orthorhombic Br2 Cl1 Nd1 in Cmcm / r²SCAN+rVV10 / electron effective mass along b 1.1 m0 / me* along a 1.2 m0 / me*[001] 1.5 m0
triclinic C3H20Cl2N2O5Pt in P-1 / r²SCAN+rVV10 / effective mass mn* for electrons 3° away from the a axis 1.7 m0 / conduction-band effective mass 7° off the ac-plane normal 8.3 m0
hexagonal Br3 Pr1 in P6_3/m / r²SCAN+rVV10 / me* (∥ ab) 1.4 m0 / me*[001] 1.1 m0
CaLaCuSe3 in Cmcm / r²SCAN+rVV10 / me* along a 0.44 m0 / me*[001] 1.2 m0 / electron effective mass along b 1.6 m0
orthorhombic BaSi2 / r²SCAN / me*[001] 0.47 m0 / electron effective mass along b 0.54 m0 / me* along a 1.1 m0
trigonal Cs1 F6 Te1 Tl1 in P3 / r²SCAN / me* (∥ ab) 1.4 m0 / me*[001] 0.91 m0
monoclinic C18H20O8P2Pb in C2 / r²SCAN+rVV10 / me*[001] 2.1 m0 / electron effective mass along b 5.9 m0 / conduction-band effective mass along the bc-plane normal 17 m0
monoclinic O4 Pt1 Rb4 in C2/m / r²SCAN / electron effective mass along a direction 24° from [101] 46 m0